HSE06-D3//r2SCAN+rVV10 predicts that SiMe3Cl adsorbed on β-Si3N4(0001) with 6.0 F and 6.0 NH per nm² (molecular adsorption, coverage 0.67 nm⁻²) (remark: not checked against measurements) has an adsorption energy (negative if bound) of -0.51 eV.
PBEsol gives wurtzite AlN with Ca on 4.17% of the cation sites and Ge on 4.17% of the cation sites (stress-free, one quasi-random Al44Ca2Ge2N48 cell, single domain) (remark: the same calculation in r2SCAN+rVV10 missed its lab check) a piezoelectric strain coefficient d33 of 6.4 pm/V, a piezoelectric strain coefficient d31 of -2.7 pm/V, a piezoelectric strain coefficient d15 of -3.5 pm/V and an effective d33,f of a film clamped by its substrate, along c of 4.67 pm/V.